According to SevenNet-0 (machine-learned potential), PtPbBiO6 (P312) (+2.4% biaxial strain in the (0001) plane) has a volume of 15.4 Å³ per atom.
According to evGW0@r2SCAN, Cu2InAlOSe3 (P1, #1) has a computed smallest direct gap of 0.495 eV.